Computed values

CaCu in P63/mmc (on the lattice of SrCu) was studied in HSE06 hybrid DFT, where its calculated band gap equals 0.00 eV. AlB2 in P6/mmm (ε_[11-20] = +3%, uniaxial) was studied in r2SCAN+rVV10, where its calculated band gap equals 0.00 eV. TaMoN2 in Pmm2 (Pmm2 configuration, 17% heteroatomic pairs) was studied in HISS, where its calculated band gap equals 0.00 eV. CoSeS in Pmn2_1 (spin polarization neglected) was studied in DFT (PBEsol), where its calculated band gap equals 0.00 eV. Within HSE06 hybrid DFT, Co4Cu3 in I4/mmm is found to have a calculated band gap of 0.00 eV. Within N12-SX, BaPd2O4 in P2_1/m is found to have a calculated band gap of 2.35 eV. Within DD-r2SCANH, C2H8N6NiS2 in P2_1/c (under 1 GPa) is found to have a calculated band gap of 4.81 eV. Within HSE06 hybrid DFT, Ba2PbTeO6 in C2/m (remark: doubtful: two programs disagree under PBEsol) is found to have a calculated band gap of 3.09 eV. In experiments on Bi (phase not stated), the band gap is 0.8 eV (monolayer, planar honeycomb bonded to SiC(0001), topologically nontrivial gap). Within optPBE-vdW, Bi-IV in Cmce (ε_[001] = +4.5%, uniaxial) is found to have a calculated band gap of 0.00 eV. Within BEEF-vdW, Ti4Ru in R-3m is found to have a calculated band gap of 0.00 eV. Within HSE06 hybrid DFT, Lu2SbO2 in I4/mmm is found to have a calculated band gap of 0.00 eV. CaSnTeO6 in P312 (uniaxial [1-100] strain of +3%, laterally clamped) was studied in DFT (PBEsol), where its calculated band gap equals 2.34 eV. Within HSE06 hybrid DFT, NbCo3 in Fm-3m (at the lattice parameters of NbCu3) is found to have a calculated band gap of 0.00 eV. Measurements on unstrained HgSe (F-43m) find a band gap of 0.0 eV (zero-gap material). Within HSE06 hybrid DFT, HgSe in P3221 (+2.4% uniaxial strain along [1-100], other dimensions held) is found to have a calculated band gap of 2.13 eV. La2FeTe in R-3m (on the lattice of La2GaTe) was studied in DFT (PBEsol), where its calculated band gap equals 0.00 eV. C6H14Cl4CoSb2 in P21/c was studied in B1WC, where its calculated band gap equals 3.77 eV.